DFT results

crystal  system  theory  remark  rising-edge energy at 0.25 Mb in the O K-edge absorption spectrum [eV]  E_centroid (O K-edge XAS, 528–548 eV) [eV]  X-ray absorption peak energy Ep (O K edge, 1st of 4 peaks) [eV]  position of the 2nd of 4 oxygen K-edge absorption peaks [eV]  hν at O K-edge XAS peak 3 of 4 [eV]  O K-edge XAS peak position (4th of 4 peaks) [eV]
amorphous ternary oxide containing gallium and zinc in a mole ratio of 5 to 1  O atom (neighbours Ga at 1.81 Å (which has 4 O), Ga at 1.83 Å (4 O), Zn at 2.08 Å (5 O); 2.68 Å from the defect) at an O vacancy (charge 0; the missing O was bonded to 3 Ga; nearest metals Ga at 1.6 Å, Ga at 1.7 Å, Ga at 2.3 Å, Ga at 3.2 Å and Ga at 3.3 Å), 1 eV broadening, energies calibrated against the measured ZnO peak  r2SCAN with a full core hole  such values missed their lab check; a learned potential made the glass; includes a lasting rearrangement of the glass  532.01  539.20  534.6  538.1  540.0  547.1